Computed values

Q: What does PBEsol on r2SCAN+rVV10 geometries give for rutile TiO2 with 1 Ti replaced by In and 1 O by Cl in a supercell of 8 formula units (most stable ordering identified (Cm), optimized at zero stress, undistorted rutile axes labeled so that a ≤ b) (remark: not checked against measurements)?
A: The mean Born effective charge of Ti along a is 5.61 e, the mean Born effective charge of Ti along b is 5.58 e, the mean Born effective charge of Ti along c is 6.55 e, the mean Born effective charge of In along a is 3.83 e, the mean Born effective charge of In along b is 3.84 e and the mean Born effective charge of In along c is 4.65 e.

Task: estimate the transition-state theory on HSE06-D3(BJ)//r2SCAN+rVV10 result for dichlorobis(cyclopentadienyl)hafnium adsorbed on a full inhibitor layer of acetylacetone (enol) (bound by Hacac + OH* → C5H7O2* + H2O; 3.3 per nm²) on amorphous HfO2 with 6.7 OH/nm² (10 Pa gas pressure, 1.19 nm² cell) (remark: not checked against measurements; one patch of a glass that a learned potential made; with estimated vibrations).
Answer: log10 of the equilibrium fractional coverage by the intact molecule, ignoring reactions (250 °C) -6.9

Q: What does DFT-r2SCAN give for polar orthorhombic (Pca21) Hf0.5Zr0.5O2 with Gd on 6.25% of the cation sites and Ta on 6.25% of the cation sites (fully relaxed, one Hf14Zr14Gd2Ta2O64 SQS, uniform shift-across (SA) switching path through Pbcm, O passing through the cation planes) (remark: the same calculation in r2SCAN+rVV10 missed its lab check; real films switch at far lower fields)?
A: The intrinsic coercive field from the path's steepest slope (forward) is 16.8 MV/cm and the intrinsic coercive field from the path's steepest slope (backward) is 16.5 MV/cm.

Task: estimate the rev-vdW-DF2 result for Hf(NH)Br2(a) → HfBr2(a) + NH(a), HfN(100), Hf/N termination (remark: this method puts whole depositions too far uphill; the program warned about an electronic state).
Answer: reaction energy (each species adsorbed separately) 1.54 eV